Formula, Space group, System, Theory, Remark, Result, experimental value
MgCo2Mn2O8, Imm2, -, r²SCAN, -, E_f -1.90 eV atom⁻¹, -
Ni14GaSi, P4/mmm, -, r²SCAN, -, net magnetic moment μ 0.50 μB/atom, -
GeSbTe3, R3m, -, r²SCAN, -, "Fermi velocity (RMS average) 6.74 10⁵ m/s; ω_p,a 4.77 eV; plasma frequency ω_p along b 4.77 eV; c-axis plasma frequency 4.09 eV; in-plane ⟨ω_p⟩ (r2SCAN) 4.77 eV", -
AgMgGaTe3, I-42d, -, DD-r²SCANH with spin-orbit coupling, -, DD-r2SCANH minimum direct gap minus fundamental gap 0.00 eV, -
Ga3BN4, Pmn2_1, -, r²SCAN, -, bulk modulus K 232 GPa, -
zinc-blende cobaltous oxide, F-43m, -, r²SCAN, -, E_f -1.13 eV atom⁻¹, CoO (Fm-3m): formation enthalpy -57.5 kcal/mol (291 K)
delafossite copper(I) ferrite, -, "double counting: following, bands: pbesol, kelvin: 600", PBEsol+DMFT at 600 K, -, magnetic-ion contribution to the states at the poorer edge of the DMFT gap (0 if there is no gap or a wide band sets it) 5 %, -
In2Te2S, Imm2, -, Boltzmann equation in r²SCAN+rVV10, -, "ratio of coherence conductivity κ_c to total lattice thermal conductivity κ_L at 300 K (BTE with the r2SCAN functional) 1.51 %; r2SCAN Boltzmann-transport lattice thermal conductivity anisotropy (highest/lowest direction) at 300 K 2.57; lattice thermal conductivity along the least conductive direction at 300 K (BTE, r2SCAN) 1.72 W m-1 K-1; mean ratio of phonon line width to phonon frequency at 300 K (DFT-BTE, r2SCAN) 2.03 %; mean κ_lat at T = 300 K obtained by solving the phonon Boltzmann equation with r2SCAN force constants 2.93 W m-1 K-1", -
ditantalum carbide, P-31m, (20-21) facet, r²SCAN, -, workfunction 3.53 eV, -
MgSnP2, I-42d, "temperature: 300, grain: 20, mass of: P, mass: 74.9", "Boltzmann equation in r²SCAN+rVV10, with P's mass set to 74.9", -, "relative coherence contribution to the lattice thermal conductivity at 300 K (BTE, r2SCAN, one element's mass changed) 0.88 %; four-phonon contribution to the total scattering rate of heat-carrying phonons at 300 K with one element's mass modified (BTE, r2SCAN) 8.9 %; κ-weighted median phonon MFP at 300 K with mass substitution on one element (Boltzmann transport, r2SCAN meta-GGA) 251.2 nm; lattice thermal conductivity along the a axis at 300 K from the Boltzmann transport equation in r2SCAN with the atomic mass of one element changed 16.73 W m-1 K-1; κ_L along b at 300 K (r2SCAN, phonon BTE, modified mass for one element) 16.73 W m-1 K-1; lattice thermal conductivity along the c axis at 300 K (BTE, r2SCAN, one element's mass modified) 18.20 W m-1 K-1", -
Fe3Ir, Fm-3m, -, r²SCAN, -, atomic volume 12.7 Å³ per atom, -
NaHgIn, P-6m2, -, r²SCAN, -, atomic volume 24.9 Å³ per atom, -
Ti2CO, I4_1/amd, -, r²SCAN, -, atomic volume 10.0 Å³ per atom, -
Sm2Dy3Ge4, P2_1/c, -, r²SCAN, 4f moments left out, net magnetic moment μ 0.00 μB/atom, -
Mg2ZnTe3, Cc, -, r²SCAN, -, atomic volume 32.0 Å³ per atom, -
Sr4Ga3Ge, Pmm2, -, r²SCAN, -, theoretical E_gap 0.00 eV, -
Mn2InCr3Se8, R-3m, -, Boltzmann equation in r²SCAN, without scattering by spins, "r2SCAN Boltzmann-transport lattice thermal conductivity anisotropy (highest/lowest direction) at 300 K 1.00; lattice thermal conductivity along the least conductive direction at 300 K (BTE, r2SCAN) 6.64 W m-1 K-1; mean κ_lat at T = 300 K obtained by solving the phonon Boltzmann equation with r2SCAN force constants 6.66 W m-1 K-1", -
KLuZnTe3, Cmcm, -, HSE, -, theoretical E_gap 2.06 eV, -
CuHgSe2, I-42d, -, HSE, -, atomic volume 24.5 Å³ per atom, -
ordered CuAlTe0.5Se1.5, C2, -, HSE, -, theoretical minimum direct energy gap 2.11 eV, -
Sr2Ti6O13, C2/m, -, r²SCAN, -, net magnetic moment μ 0.00 μB/atom, -
CdGeAsP, I2_12_12_1, -, HSE, -, HSE06 BTE lattice thermal conductivity κ_L in the best-conducting direction at 300 K 9.75 W m-1 K-1, -
InTi4N3, P6_3/mmc, -, r²SCAN, -, atomic volume 11.8 Å³ per atom, -
rocksaline MgMoN2, -, -, "r²SCAN, without spin-orbit coupling, over all directions", -, m_e* 0.64 m_0, -